First-principles data

* IrO2/ZnO/IrO2 stack in short circuit ((0001)-oriented wurtzite film, O-terminated (101) electrodes), 8 cation planes thick, rutile IrO2 strained to fit the film, abrupt single-domain model: LDA on r²SCAN+rVV10 geometries (remark: the same calculation in r2SCAN+rVV10 missed its lab check; sensitive to spin; a band edge is near the Fermi level in r2SCAN+rVV10, so carriers may spill into the film; includes any change in the interface's bonding) change in electron Schottky barrier height on polarization reversal (P away from minus toward the electrode) 0.61 eV
* Pt (space group Fm-3m, no. 225), He_{i} migration: RPBE on rescaled r²SCAN geometries (remark: not checked against measurements; run without spin, though r2SCAN would give the crystal moments; in at least one functional the barrier is too small to resolve) migration energy for three-dimensional diffusion excluding zero-point energy 0.01 eV, E_m for 3D diffusion (incl. r2SCAN ZPE) -0.02 eV
* a Si dangling bond (backed by two O and one Ge) near the interface of SiO2 on Ge(001), 1.1 Å into the amorphous SiO2 from interface 2, total charge 0, reaction: Si• + HCl → Si-Cl + H: r²SCAN+rVV10 (remark: one path at one site in one model; not checked against measurements) energy change from the isolated neutral dangling bond and gaseous HCl to the initial state 0.08 eV, relative energy of the transition state (zero: separated neutral dangling bond and HCl gas molecule) 0.36 eV, reaction energy for infinitely separated reactants and products -0.06 eV
* hydrogen-doped Ga2O3 in the α (R-3c) phase (H on 2.08% of O sites, 1.3×10²¹ H atoms per cm³), neutral dopants in a periodic supercell, undoped r2SCAN lattice parameters, without SOC: TASK on r²SCAN geometries (remark: the same calculation in HSE06 missed its lab check) calculated host band gap change from the same number of free electrons alone (jellium countercharge, no dopant atoms) -0.036 eV, optical effective mass m*_opt of the dopant-free host with as many extra electrons and a uniform neutralizing background 0.445 m0, unscreened plasma frequency of the undoped host with the same number of electrons in a jellium background 2.00 eV